GaAl5N4P2 (Cm), neutral antisite Al on the P sublattice (site 2 of 2), periodic cell with 24 atoms by LDA (remark: doubtful) -> M_tot per cell 0.005 μB
LiInW2O8 (C2/c), N at the O position (site 4 of 4), 1 in every 32 substituted by r²SCAN -> M_tot per cell 1 μB, highest spin magnetic moment among all atomic sites 0.652 μB